First-principles data

* the aqueous cleavage of the Si-O bond of Si(OH)3-OSn(OH)3 (a cluster model of a silicate of Sn) by water, 3 further explicit waters, in pure water, an alternative to the lowest path found, associative path: ωB97M-V/SMD//B3LYP-D4 (remark: this method missed its lab check; the metal has fewer neighbors than in many solids, so may react far more easily than its film; the metal may hold too few waters; forms with a further bridge, which can be much lower, were left out) overall free-energy barrier ΔG‡ (25 °C, largest climb from the reactants or any earlier minimum) 65.8 kJ/mol
* monoclinic HfO2 (space group P21/c), Ni on Hf's site, charge -1, spin 1/2, about C1 symmetry, nucleus: O with 1 Ni at 2.02 Å and 3 Hf at 2.16 to 2.26 Å, 2.02 Å from the atom with the most spin: PBEsol on HSE06 geometries (remark: the ground state is unsure) isotropic hyperfine parameter a for ¹⁷O -4.87 MHz, A_dip(¹⁷O) (A∥ = A_iso + 2A_dip) 1.44 MHz, quadrupolar coupling constant χ of oxygen-17 -3.92 MHz, net unpaired spin inside the atomic Voronoi polyhedron -0.007 electrons
* Hf₀.₅Zr₀.₅O₂ in the tetragonal P42/nmc phase with 12.5% lutetium and 12.5% niobium substitution on the cation sublattice, σ = 0, single SQS configuration, Hf₁₂Zr₁₂Lu₄Nb₄O₆₄: HSE06 on r2SCAN+rVV10 geometries (remark: the same calculation in r2SCAN+rVV10 missed its lab check) relative energy (polar Pca2_1 phase = 0) 3.1 meV per formula unit
* bare W(110), reaction Si(OH)(OtBu)3 → Si(OtBu)3* + OH* (Si(OH)(OtBu)3 = tris(tert-butoxy)(hydroxy)silane), 1.13 nm² cell, gas at 10 Pa: transition-state theory on r2SCAN+rVV10 (remark: this method missed its lab check on sticking probabilities; crowded by its periodic images; the adsorbed molecule has a nearly broken bond; the product can fall back, so it assumes a further step that takes 1 s; the saddle may be that of another motion) log10 of the net rate per site in s⁻¹ at 150 °C, ignoring competing reactions 4.2, log10 of the net rate per site in s⁻¹ at 250 °C, ignoring competing reactions 4.1, log10 of the net rate per site in s⁻¹ at 350 °C, ignoring competing reactions 4.0, log10 of the net rate per site in s⁻¹ at 450 °C, ignoring competing reactions 2.0
* amorphous SiO2 with 2.1 OSiMe3 and 2.1 OH per nm², F atom (in F5Mo; bonded to Mo; one of 5 alike) of reacted MoF6 (split into CH3F5Mo (with CH3 from the slab, with no bond to the surface) and F (on Si)), surface coverage 0.69 nm⁻²: PBEsol ΔSCF on r2SCAN+rVV10 geometries (remark: its lab check passed, but had no case like this; one small patch, and a learned potential made the glass; the surface is metastable, as it has a lower form; other products may be lower; less sure, as electrons probably drifted into a level that the hole pulls down) F 1s XPS binding energy referred to the vacuum level of the surface before adsorption and calibrated to a single measured peak 690.63 eV
* Rh (space group Fm-3m), O-O pair (interstitial O), 108-site supercell: r2SCAN (remark: not checked against measurements; the interaction reaches far, so further shells and periodic images may matter; only an order of magnitude, with no vibrational entropy) log₁₀ K_pair at 100 °C (dilute-limit equilibrium ratio of pair concentration to the product of isolated-solute concentrations, all per host atom) 4.1, log₁₀ K_pair at 400 °C (dilute-limit equilibrium ratio of pair concentration to the product of isolated-solute concentrations, all per host atom) 2.3
* B-doped wurtzite GaN with B on 2.08% of cation sites, cell and ions relaxed to zero stress, one Ga₄₇BN₄₈ SQS cell, single ferroelectric domain: r2SCAN+rVV10 clamped-ion piezoelectric coefficient e33 -0.86 C/m2, internal-strain term of e33 1.63 C/m2, clamped-ion elastic modulus C33 472 GPa
* amorphous mixed oxide of indium, gallium and zinc in the atomic proportions 1:3:6, O atom (bonded to 1 In, 1 Ga and 1 Zn; 2.73 Å from the defect) at interstitial H (charge +1; as a hydroxyl; nearest metals Ga at 2.4 Å, Zn at 2.4 Å, Ga at 2.6 Å, In at 2.9 Å and Ga at 3.1 Å): r2SCAN (remark: such values missed their lab check; a learned potential made the glass) ¹⁷O quadrupole coupling C_Q (eQV_zz/h) 5.45 MHz, EFG asymmetry parameter η 0.65
* gaseous AuMe(CNMe), name: methyl(methyl isocyanide)gold: ωB97M-V without VV10//ωB97X-D3(BJ) (remark: not checked against measurements) average static electronic dipole polarizability 12.3 Å^3
* low-density amorphous InGaZnO₄ (5.53 g/cm³), O atom (bonded to 1 In, 1 Ga and 1 Zn; 3.42 Å from the defect) at interstitial H (charge +1; as a hydroxyl; nearest metals Zn at 2.5 Å, In at 2.6 Å, In at 2.6 Å, In at 2.7 Å and Ga at 2.9 Å): r2SCAN (remark: such values missed their lab check; a learned potential made the glass) ¹⁷O quadrupole coupling C_Q (eQV_zz/h) 4.81 MHz, EFG asymmetry parameter η 0.28
* zinc-blende GaAs (space group F-43m), F on As's site, charge +2, atom: Ga with 1 F at 2.06 Å and 3 As at 2.42 to 2.49 Å, 2.1 Å from the defect: HSE06 ΔSCF on r2SCAN geometries (remark: such values missed their lab check, which had only other elements; one k-point can split like atoms by about 0.3 eV) Ga 2p core-level shift (CLS) referenced to the ideal bulk crystal 1.02 eV
* Al₃Li (space group Pm3̄m, cubic), 0.2 at% Al above stoichiometry: r2SCAN + transition-state theory with r2SCAN vibrations (remark: this method missed its lab check on diffusion in compounds; a lower path may exist) diffusion activation energy Q of Al for net transport, not tracer diffusion, at 300 °C 1.71 eV, log10 of the mass-transport (non-tracer) diffusion coefficient of Al in cm²/s at 100 °C -24.2, log10 of the mass-transport (non-tracer) diffusion coefficient of Al in cm²/s at 300 °C -16.1, log10 of the mass-transport (non-tracer) diffusion coefficient of Al in cm²/s at 400 °C -13.9, diffusion prefactor D_0 for net transport of aluminum, not tracer 0.09 cm²/s, activation volume for net-transport (non-tracer) diffusion of Al 0.95 atomic volumes
* surface reaction (CH₃)₂NNH₂_ads → CH₃N(CH₃)NH_ads + H_ads on TiN(100), N/Ti termination: RPBE//rev-vdW-DF2 (remark: not checked against measurements) ΔE_rxn (species adsorbed separately) 0.23 eV
* gas-phase reaction SiBr3I → SiBr2I + Br: RPBE//PBE0-D3(BJ) (remark: not checked against measurements) enthalpy change for the reaction at 298 K 308.6 kJ/mol
* surface reaction AlI₄_ads → AlI₃_ads + I_ads on Al₃Sc(111), Al/Sc termination: harmonic transition-state theory on rev-vdW-DF2 (remark: this method missed its lab check on barriers; further bonds break past the saddle) log10 k_f(200 °C) in s⁻¹ 10.6, log10 k_f(300 °C) in s⁻¹ 11.0, log10 k_f(400 °C) in s⁻¹ 11.2, common logarithm of the rate constant of the back reaction in s⁻¹ per site, at 300 °C and unit coverages 1.3
* anatase polymorph of TiO₂ with 1 O-site vacancy and substitution of 1 Ti by Ca per 16 formula units, cell relaxed to zero stress, most favorable configuration found, in space group Pm: HSE06 on r2SCAN+rVV10 geometries (remark: not checked against measurements; functionals give different space groups) calculated electronic band gap 3.8 eV
* slab model of the monoclinic Hf₀.₅Zr₀.₅O₂ (011) surface (P21/c, free-standing, 10 cation layers), plane-by-plane Hf/Zr ordering, uncovered surfaces: one-shot HSE06 on r2SCAN+rVV10 orbitals and geometries (remark: this method missed its lab check; the k-mesh can miss a band edge) mean bulk-based ionization potential (IP) of the top and bottom surfaces 7.04 eV
* F⁻-assisted hydrolysis of the Si–O bond in SiF₃-OSiH₃ (SiO₂ cluster model) in aqueous solution, 3 additional explicit H₂O, etchant at 1 mol L⁻¹, alternative pathway (associative) rather than the lowest found: ωB97M-V/SMD//B3LYP-D4 (remark: this method missed its lab check; rough, as a constrained structure stands in for a saddle) overall free-energy barrier ΔG‡ (25 °C, largest climb from the reactants or any earlier minimum) 66.0 kJ/mol
* neutral In–O bond hydrolysis in In(OH)₂(H₂O)–OIn(OH)₂(H₂O) (In₂O₃ cluster model) in water, extra explicit H2O: 3, medium: pure water, reaction: hydrolysis: ωB97M-V/SMD//B3LYP-D4 (remark: this method missed its lab check; includes the metal's uptake of water; the metal may hold too few waters; forms with a further bridge, which can be much lower, were left out) G_rel of the reactant complex (RC) at 25 °C, with the infinitely separated reactants set to zero -43.1 kJ/mol, G(TS) − ΣG(isolated reactants) for In–O bond cleavage at 25 °C -1.4 kJ/mol, G_rel of the product complex (25 °C, reference: infinitely separated reactants) -2.5 kJ/mol
* single Mo adatom on Mg-substituted Ta(110) (Mg in 1/4 of the top layer): PBEsol (remark: the same calculation in r2SCAN+rVV10 missed its lab check on metal adatoms; the adatom is metastable, as it's lower once it enters or rearranges the surface; the added element's arrangement is assumed) atomic adsorption energy with respect to the isolated atom (negative means binding) -5.719 eV
* clean m-ZrO₂(1̄11), Cl atom (in Cl4Si2; bonded to Si, and to Zr of the surface) of reacted Si2Cl6 (split into Cl4Si2 (on O and Zr) and 2 × Cl (on Zr)), surface coverage 0.75 nm⁻²: r2SCAN+rVV10 (remark: other products may be lower) bonded Cl–Si distance 2.05 Å, Cl–Zr(surf) bond length 3.14 Å, vertical offset Δz from the highest non-H atom of the pre-adsorption surface 1.9 Å
* splitting of surface-bound C₂H₂ into 2 surface-bound CH fragments on aluminum-terminated Al₃Ta(110): RPBE//rev-vdW-DF2 activation energy from the adsorbed reactant 0.97 eV, E_TS − E(gas-phase reactant) -0.20 eV
* elemental silicon-I, interstitial O next to interstitial N, charge -1, Cs symmetry, local vibrational mode: the 5th highest of 5, mostly of atoms other than the defect's O and N: r2SCAN mode KE fraction on one Si (1.64 Å from defect O) 0.42, mode KE fraction on one Si (1.74 Å from defect N) 0.23, mode KE fraction on one Si (1.75 Å from defect N) 0.21
* isolated neutral He–Ge atom pair, different orbitals for different spins, lowest state found: scalar-relativistic r2SCAN spin-squared expectation value ⟨S²⟩ at 2.2 Å 2.01, spin-squared expectation value ⟨S²⟩ at 2.4 Å 2.00
* isolated neutral Cl–Ga atom pair, different orbitals for different spins, lowest state found: scalar-relativistic r2SCAN N↑ − N↓ at 0.2 Å separation 2, N↑ − N↓ at 0.25 Å separation 0.00, N↑ − N↓ at 0.3 Å separation 0.00, N↑ − N↓ at 0.35 Å separation 0.00, N↑ − N↓ at 0.4 Å separation 2, N↑ − N↓ at 0.45 Å separation 2
* gaseous WOI2, name: diiodooxotungsten: ωB97M-V//ωB97X-D3(BJ) (remark: not checked against measurements; probably a little low, as the bonds to iodine come out too short) EA_vert 2.09 eV, vertical detachment energy of the anion 2.20 eV
* MoF₃⁺ + H + 2e⁻ channel in electron ionization of gaseous MoHF₃: CCSD(T)//ωB97X-D3(BJ) (remark: not checked against measurements) minimum energy thermochemically required for the reaction at 0 K 11.99 eV
* one Ca atom on free-standing graphene with a six-atom hole (one ring), where it lands, in a periodic sheet of 66 atoms: r2SCAN+rVV10 work function of the atom-bearing side 4.84 eV
* GSF configuration at 50% of the 1/6[112̄] slip vector on (111) in a chemically disordered fcc Ag₀.₉₁₇In₀.₀₈₃ alloy, no segregation: r2SCAN (remark: rough) out-of-plane expansion at the fault 0.07 Å
* the aqueous cleavage of the Ge-Ge bond of Ge(SiH3)2(OH)-GeH3 (a cluster model of SiGe) by HF, 3 further explicit waters, etchant at 1 mol/L, direct path with no adduct: ωB97M-V/SMD//B3LYP-D4 (remark: this method missed its lab check) G_rel of the reactant complex (RC) at 25 °C, with the infinitely separated reactants set to zero 18.0 kJ/mol, ΔG(separated reactants → TS, 25 °C) for concerted Ge–F formation, Ge–Ge cleavage and 4 H transfers 138.3 kJ/mol, G_rel of the product complex (25 °C, reference: infinitely separated reactants) 5.9 kJ/mol
* CaNiGe (space group P4/nmm), r2SCAN structure: LAK + Boltzmann transport with a constant mean free path (remark: not checked against measurements) [ρ(B) − ρ(0)]/ρ(0) (orbital, B ⊥ J, mean of three axes, Bλ = 100 T nm) 1.2 %, [ρ(B) − ρ(0)]/ρ(0) (orbital, B ⊥ J, mean of three axes, Bλ = 1000 T nm) 34 %, longitudinal Lorentz-force magnetoresistance Δρ/ρ_0 (three-axis mean, B × mean free path = 100 T nm) 0.60 %, longitudinal Lorentz-force magnetoresistance Δρ/ρ_0 (three-axis mean, B × mean free path = 1000 T nm) 14 %
* the gas-phase reaction Al(CH3)ClI → Al(CH3)I + Cl: optB88-vdW//PBE0-D3(BJ) (remark: not checked against measurements) enthalpy change for the reaction at 298 K 467.7 kJ/mol